First-principles data

At the DD-r²SCAN level, a W_Hf center in polar orthorhombic hafnium oxide (Pca2₁) (total spin moment of 3 μB in the -1 charge state and 2 μB in the -2 charge state) (remark: one charge is never the lowest (negative U); from an extrapolated curve; such values missed their lab check) shows a relaxation energy in charge state -2, from the equilibrium geometry of charge state -1 of 1.31 eV and a dimensionless Huang–Rhys coupling constant S for the defect relaxing in charge state -2 from its charge -1 geometry of 47.

At the DFT-r2SCAN level, an Au_Al center in wurtzite aluminum nitride (total spin moment of 2 μB in the +2 charge state and 3 μB in the +1 charge state) (remark: one charge would lose its carrier to a band; from an extrapolated curve; such values missed their lab check) shows a relaxation energy in charge state +2, from the equilibrium geometry of charge state +1 of 0.42 eV and a dimensionless Huang–Rhys coupling constant S for the defect relaxing in charge state +2 from its charge +1 geometry of 15.

According to DFT-HSE06, a Ba_Ge center in alpha-germanium (remark: an unsure finite-size correction; not converged with the cell's size; a charge may not be stable; unreliable, as a larger cell changes the relaxation energy greatly; this method missed its lab check on levels) has a reorganization energy for electron capture by the q = 0 defect of 0.20 eV.

According to r²SCAN with HSE06 band edges, interstitial O in InAl7N8 (Cm) (an ordered alloy) (remark: a lower state may be missing) has a reorganization energy for electron capture by the q = +1 defect of 1.21 eV, a ⟨ħω⟩ (e⁻ capture, initial q = +1) of 82 meV, a lower bound on the Huang–Rhys factor S for electron capture in charge state +1 of 14.7 and a configuration-coordinate crossing-point barrier for electron capture by the +1 charge state of 1.05 eV.

At the HISS level, an Y_Ti center in rutile titanium dioxide (total spin moment of 1 μB in the 0 charge state and 0 μB in the -1 charge state) (remark: depends on the cell's size; from an extrapolated curve; such values missed their lab check) shows a relaxation energy in charge state 0, from the equilibrium geometry of charge state -1 of 1.49 eV and a dimensionless Huang–Rhys coupling constant S for the defect relaxing in charge state 0 from its charge -1 geometry of 35.

According to DFT-HSE06, Zn on In's site next to interstitial H in bixbyite In2O3 (Ia-3) (on the In site with 6 O neighbours at a mean 2.19 Å, net spin 1 μB at charge +1 and 0 μB at charge 0, in a metastable form at charge +1) (remark: from an extrapolated curve; such values missed their lab check) has a relaxation energy in charge state +1, from the equilibrium geometry of charge state 0 of 0.50 eV and a dimensionless Huang–Rhys coupling constant S for the defect relaxing in charge state +1 from its charge 0 geometry of 11.

At the HISS level, the Ge_Ga-Vac_Ga complex in wurtzite gallium nitride (total spin moment of 3 μB in the +1 charge state and 2 μB in the 0 charge state) (remark: the spin is unsure; such values missed their lab check) shows a relaxation energy in charge state +1, from the equilibrium geometry of charge state 0 of 0.71 eV, a dimensionless Huang–Rhys coupling constant S for the defect relaxing in charge state +1 from its charge 0 geometry of 17, an effective phonon energy at charge +1, +1/0 configuration coordinate of 37 meV, a relaxation energy in charge state 0, from the equilibrium geometry of charge state +1 of 0.72 eV, a dimensionless Huang–Rhys coupling constant S for the defect relaxing in charge state 0 from its charge +1 geometry of 17 and an effective phonon energy at charge 0, +1/0 configuration coordinate of 39 meV.

At the DFT-HSE06 level, the Al_Si-Ge_Si complex in quartz (silica) (P3₂21) (net spin moment: 2 μB for charge +1, 1 μB for charge 0, metastable defect configuration for charge +1) (remark: the pair isn't bound at some charges; from an extrapolated curve; such values missed their lab check) shows a relaxation energy in charge state +1, from the equilibrium geometry of charge state 0 of 0.76 eV and a dimensionless Huang–Rhys coupling constant S for the defect relaxing in charge state +1 from its charge 0 geometry of 18.

At the HISS level, a Te_O center in alpha-alumina (total spin moment of 1 μB in the -1 charge state and 0 μB in the -2 charge state) (remark: one charge is never the lowest (negative U); such values missed their lab check) shows a relaxation energy in charge state -1, from the equilibrium geometry of charge state -2 of 2.00 eV, a dimensionless Huang–Rhys coupling constant S for the defect relaxing in charge state -1 from its charge -2 geometry of 29, an effective phonon energy at charge -1, -1/-2 configuration coordinate of 63 meV, a relaxation energy in charge state -2, from the equilibrium geometry of charge state -1 of 1.84 eV, a dimensionless Huang–Rhys coupling constant S for the defect relaxing in charge state -2 from its charge -1 geometry of 25 and an effective phonon energy at charge -2, -1/-2 configuration coordinate of 66 meV.

At the DFT-HSE06 level, Tc on Zn's site in wurtzite ZnO (P63mc) (net spin 3 μB at charge +2 and 4 μB at charge +1, in a metastable form at charge +2) (remark: such values missed their lab check) shows a relaxation energy in charge state +2, from the equilibrium geometry of charge state +1 of 1.15 eV, a dimensionless Huang–Rhys coupling constant S for the defect relaxing in charge state +2 from its charge +1 geometry of 29, an effective phonon energy at charge +2, +2/+1 configuration coordinate of 36 meV, an effective phonon energy at charge +1, +2/+1 configuration coordinate of 33 meV and a free-to-bound emission linewidth at 0 K (hole capture in charge state +1) of 0.47 eV.

According to HISS, a Mg_Ge center in alpha-quartz germanium dioxide (m = 4 μB (q = +2) and 3 μB (q = +1), metastable geometry for q = +2 and +1) (remark: the same atoms are lower as another defect; such values missed their lab check) has a relaxation energy in charge state +2, from the equilibrium geometry of charge state +1 of 1.33 eV, a dimensionless Huang–Rhys coupling constant S for the defect relaxing in charge state +2 from its charge +1 geometry of 42, an effective phonon energy at charge +2, +2/+1 configuration coordinate of 27 meV, a relaxation energy in charge state +1, from the equilibrium geometry of charge state +2 of 1.38 eV, a dimensionless Huang–Rhys coupling constant S for the defect relaxing in charge state +1 from its charge +2 geometry of 37 and an effective phonon energy at charge +1, +2/+1 configuration coordinate of 33 meV.

According to DFT-r2SCAN, the Ga_Si-Niᵢ complex in diamond cubic silicon (total spin moment of 1 μB in the 0 charge state and 0 μB in the -1 charge state) (remark: such values missed their lab check) has a relaxation energy in charge state 0, from the equilibrium geometry of charge state -1 of 0.08 eV, a dimensionless Huang–Rhys coupling constant S for the defect relaxing in charge state 0 from its charge -1 geometry of 5.6, an effective phonon energy at charge 0, 0/-1 configuration coordinate of 14 meV, a relaxation energy in charge state -1, from the equilibrium geometry of charge state 0 of 0.08 eV, a dimensionless Huang–Rhys coupling constant S for the defect relaxing in charge state -1 from its charge 0 geometry of 5.8 and an effective phonon energy at charge -1, 0/-1 configuration coordinate of 14 meV.

At the HISS level, the C_Si-Ge_Si complex in β-silicon nitride (net spin moment: 0 μB for charge -2, 1 μB for charge -3, metastable defect configuration for charge -2) (remark: one charge is never the lowest (negative U); such values missed their lab check) shows a relaxation energy in charge state -2, from the equilibrium geometry of charge state -3 of 1.82 eV.

According to DFT-HSE06, a Bᵢ center in c-boron nitride (total spin moment of 0 μB in the +3 charge state and 1 μB in the +2 charge state) (remark: one charge is never the lowest (negative U); from an extrapolated curve; such values missed their lab check) has a relaxation energy in charge state +2, from the equilibrium geometry of charge state +3 of 2.53 eV.

At the HISS level, the Ge_Si-S_C complex in 4H-silicon carbide (on the hexagonal C and hexagonal Si sites, net moment 1 μB at charge +1 and 0 μB at charge 0) (remark: the pair isn't bound at some charges; such values missed their lab check) shows a relaxation energy in charge state +1, from the equilibrium geometry of charge state 0 of 0.68 eV, a dimensionless Huang–Rhys coupling constant S for the defect relaxing in charge state +1 from its charge 0 geometry of 12, an effective phonon energy at charge +1, +1/0 configuration coordinate of 54 meV, a relaxation energy in charge state 0, from the equilibrium geometry of charge state +1 of 0.45 eV, a dimensionless Huang–Rhys coupling constant S for the defect relaxing in charge state 0 from its charge +1 geometry of 7.2 and an effective phonon energy at charge 0, +1/0 configuration coordinate of 57 meV.

At the DFT-HSE06 level, the Li_Zn-Fᵢ complex in IGZO (P2/m) (ordered cation arrangement, net magnetization 2 μB (q = 0), 1 μB (q = -1)) (remark: the same atoms are lower as another defect; from an extrapolated curve; such values missed their lab check) shows a relaxation energy in charge state 0, from the equilibrium geometry of charge state -1 of 1.16 eV and a dimensionless Huang–Rhys coupling constant S for the defect relaxing in charge state 0 from its charge -1 geometry of 40.